DFT results

reaction dmap* → CH3N(CH3)CH2C(CH3)O* + H* on Al/Cu-terminated θ-CuAl2(101), dmap: 1-dimethylamino-2-propoxide; harmonic transition-state theory on rev-vdW-DF2 (remark: this method missed its lab check on barriers; the barrier may be too low, as DFT didn't follow the whole path); log₁₀ of the forward rate constant k_f (s⁻¹) at 200 °C: -2.6; log₁₀ of the forward rate constant k_f (s⁻¹) at 300 °C: 0.2; log₁₀ of the forward rate constant k_f (s⁻¹) at 400 °C: 2.2; common logarithm of the rate constant of the back reaction in s⁻¹ per site, at 300 °C and unit coverages: 5.4
dissociation of adsorbed Ir(acac)(CO)2 into adsorbed Ir(acac)(CO) and CO on Ir(211) holding 2.2 Si adatoms per nm², 1.82 nm² cell, acac: acetylacetonate; harmonic transition-state theory on r²SCAN+rVV10//rev-vdW-DF2 (remark: the same calculation in rev-vdW-DF2 missed its lab check on clean surfaces' barriers; may be too fast, as any rise to the separated fragments isn't counted); log₁₀ of the forward rate constant k_f (s⁻¹) at 200 °C: 12.8; log₁₀ of the forward rate constant k_f (s⁻¹) at 300 °C: 12.9; log₁₀ of the forward rate constant k_f (s⁻¹) at 400 °C: 13.0; log10 of the reaction probability per incident gas molecule at 300 °C: 0.0
reaction Ru(CH2CHCHCH2)(PhEt)* → Ru(PhEt)* + CH2CHCHCH2* on Ru(0001) precovered with 1.3 PhEt per nm², 1.59 nm² cell, PhEt: ethylbenzene; harmonic transition-state theory on RPBE//rev-vdW-DF2 (remark: an adsorbate's ring lies on the surface, and has nearly left its metal; the barrier may be far too high, as the path may not begin at the reactant's lowest pose; DFT didn't follow the whole path; may be too fast, as any rise to the separated fragments isn't counted; the reactant is unbound in this method, so this means little); log₁₀ of the forward rate constant k_f (s⁻¹) at 200 °C: 2.1; log₁₀ of the forward rate constant k_f (s⁻¹) at 300 °C: 3.9; log₁₀ of the forward rate constant k_f (s⁻¹) at 400 °C: 5.1
reaction Al(CH3CH(CH2)CH3)I2* → Al(CH3CH(CH2)CH3)I* + I* on Al/Cu-terminated η2-CuAl(001) (axes b < c < a); harmonic transition-state theory on optB88-vdW//rev-vdW-DF2 (remark: the same calculation in rev-vdW-DF2 missed its lab check on barriers; no saddle was found on the path); log₁₀ of the forward rate constant k_f (s⁻¹) at 200 °C: 9.7; log₁₀ of the forward rate constant k_f (s⁻¹) at 300 °C: 10.5; log₁₀ of the forward rate constant k_f (s⁻¹) at 400 °C: 11.1; common logarithm of the rate constant of the back reaction in s⁻¹ per site, at 300 °C and unit coverages: 11.8; log10 of the reaction probability per incident gas molecule at 300 °C: 0.0